Computed values

the NPSr3(110) surface (Pm-3m) was studied in r²SCAN, where its surface energy equals 0.55 J/m2. Within r²SCAN, the Fe3Ir4(101) surface (I4/mmm) is found to have a surface energy of 2.61 J/m2. Within r²SCAN, the (20-23) surface of C14 Laves phase ScTc2 (P63/mmc) is found to have a surface energy of 2.52 J/m2. Within r²SCAN+rVV10, the (011) surface of Y2SeS2 (Immm) is found to have a surface energy of 0.55 J/m2. Within r²SCAN, the CrS2Tl(11-20) surface (R3m) is found to have a surface energy of 0.64 J/m2. Within r²SCAN, the Br2Sr(101) surface (Pnma) is found to have a surface energy of 0.16 J/m2. Within r²SCAN+rVV10, the In2STe2(130) surface (Imm2) is found to have a surface energy of 0.41 J/m2. the O12Sc4Zr3(01-4) surface (P-1) was studied in r²SCAN, where its surface energy equals 1.15 J/m2. Within r²SCAN, the Ba4Bi2O9(101) surface (P-1) is found to have a surface energy of 0.67 J/m2. In experiments on AsGa (zinc-blende, F-43m), the surface energy is 0.86 J/m² ((110) face). the SC16 AsGa(312) surface was studied in r²SCAN, where its surface energy equals 0.63 J/m2. Within r²SCAN+rVV10, the Bi2MnTe4(0001) surface (R-3m) is found to have a surface energy of 0.15 J/m2. the Ga4GeSb2Se(110) surface (I-4) was studied in r²SCAN, where its surface energy equals 0.63 J/m2. the Ni5Sc(21-30) surface (P6/mmm) was studied in r²SCAN, where its surface energy equals 2.25 J/m2. the perovskite MnO3Ti(120) surface was studied in r²SCAN, where its surface energy equals 1.12 J/m2. Within r²SCAN+U, the (111) surface of NiMnSc2O6 (P21/c) is found to have a surface energy of 1.47 J/m2. Within r²SCAN+rVV10, the Cd4OS3(100) surface (Pmn2_1) is found to have a surface energy of 0.62 J/m2. the NaRbS(101) surface (P4/nmm) was studied in r²SCAN, where its surface energy equals 0.33 J/m2. Within r²SCAN, the CoCsF6(100) surface (R-3m) is found to have a surface energy of 0.08 J/m2. The (112) surface of CuAlTe2 (I-42d) was studied in r²SCAN (remark: may be polar), where its surface energy equals 0.52 J/m2. the MoO3Y(001) surface (Pnma) was studied in r²SCAN+U, where its surface energy equals 1.70 J/m2. Within r²SCAN, the Cs4F12Hg3K(210) surface (Im-3m) is found to have a surface energy of 0.36 J/m2. The (001) surface of scheelite-type BaMoO4 (I41/a) was studied in r²SCAN, where its surface energy equals 0.43 J/m2. the Cu6La2P5(001) surface (I4/mmm) was studied in r²SCAN, where its surface energy equals 1.01 J/m2. the La3Si4Th3(131) surface (Amm2) was studied in r²SCAN, where its surface energy equals 1.11 J/m2.